Task: estimate the rev-vdW-DF2 result for cyclo[C(CH2CH3)CH2CH2CH2CH] adsorbed on Ni/Si-terminated NiSi(010) (axes b < a < c).
Answer: minimum bond length from adsorbed-species carbon to surface silicon 1.94 Å and d_max(C-C) within the adsorbate 1.56 Å

Task: estimate the rev-vdW-DF2 result for adsorbed CHNH2 on Co/Si-terminated CoSi2(110).
Answer: minimum bond length from adsorbed-species carbon to surface silicon 1.86 Å, minimum bond length from adsorbed-species carbon to surface cobalt 2.00 Å, minimum bond length from adsorbed-species nitrogen to surface cobalt 2.05 Å, adsorbate C–H bond length 1.09 Å, adsorbate C–N bond length 1.41 Å and adsorbate N–H bond length 1.02 Å